DFT results

Pd₃Ag₂ in #166 was studied in r²SCAN, where its shortest Pd–Pd distance equals 2.77 Å and its shortest Ag–Ag distance equals 2.81 Å.
AgGeH2F8 in P-1 was studied in r2SCAN+rVV10, where its electron effective mass m* equals 20.00 m0.
Cs₃Nb₂I₉ in #194 was studied in r2SCAN+rVV10, where its total magnetic moment per atom equals 0.00 μB per atom.
Fr₂HgPo₂ in #12 was studied in r2SCAN+rVV10, where its Hg 5d orbital occupancy per atom equals 9.9, its DOS-weighted average of E − E_VBM over occupied Hg 5d states equals -7.01 eV, its Po 6p orbital occupancy per atom equals 5.0 and its DOS-weighted average of E − E_VBM over occupied Po 6p states equals -1.10 eV.
Nb2Se in C2/m was studied in r²SCAN, where its elastic stiffness C44 equals 62.0 GPa, its elastic stiffness C55 equals 46.2 GPa, its elastic stiffness C66 equals 66.4 GPa, its elastic stiffness C15 equals -3.7 GPa, its elastic stiffness C25 equals -3.1 GPa and its elastic stiffness C35 equals -8.0 GPa.
Within r²SCAN, Ga₅As₂PS₃ in #25 is found to have a ΔHf of -0.61 eV per atom.
Within r2SCAN+rVV10, Fr₂NaAs in #194 is found to have a mean Bader basin volume V_Bader of Fr of 51.6 Å^3, a mean Bader basin volume V_Bader of Na of 12.3 Å^3 and a mean Bader basin volume V_Bader of As of 56.0 Å^3.
C₈H₆O₄ in #2 was studied in r2SCAN with spin–orbit coupling, where its spin-orbit-induced spin splitting in the valence band equals 0.00 meV, its spin-splitting parameter α of the valence band equals 0.00 eV Å, its CB spin splitting equals 0.00 meV and its k-linear conduction-band spin-splitting coefficient equals 0.00 eV Å.
Within r2SCAN+rVV10, RhVSe4 in Cm is found to have an elastic stiffness C44 of 39.6 GPa, an elastic stiffness C55 of 16.7 GPa, an elastic stiffness C66 of 28.9 GPa, an elastic stiffness C15 of -7.0 GPa, an elastic stiffness C25 of -11.4 GPa and an elastic stiffness C35 of -31.4 GPa.
MgPd₈In₂ in #12 was studied in r²SCAN, where its EFG tensor eigenvalue Vzz for Mg equals -0.33 ×10²¹ V/m², its ηQ(Mg) equals 0.56, its absolute value of eQV_zz/h at the magnesium nucleus equals 1.61 MHz, its max. NQR freq. (Mg) equals 0.457 MHz, its EFG tensor eigenvalue Vzz for In equals -4.70 ×10²¹ V/m² and its ηQ(In) equals 0.41.
Fe₅B₆ in #65 was studied in r²SCAN (remark: metallic, and in good metals electrons carry most of the heat), where its ratio of bulk modulus to shear modulus equals 1.46, its compressional wave velocity equals 8.29 km/s, its vt equals 4.96 km/s, its vm equals 5.49 km/s, its θD equals 822 K and its minimum lattice thermal conductivity equals 2.6 W/m·K.
Within r²SCAN, strontium tungsten oxide in #14 is found to have a hole mass 14° off the bc-plane normal of 7.0 m0, an effective mass of holes in the b direction of 12 m0 and a valence-band hole effective mass at an angle of 14° to c of 24 m0.